According to DFT (LDA), InSc3Li4Te8 (C2/m) (remark: doubtful: it includes the strain energy of another functional's geometry) has a formation energy per atom of -1.01 eV/atom.
According to PBEsol+D3(BJ), CuLi2AsS4 (I-42m) (remark: doubtful: it includes the strain energy of another functional's geometry) has a formation energy per atom of -0.67 eV/atom.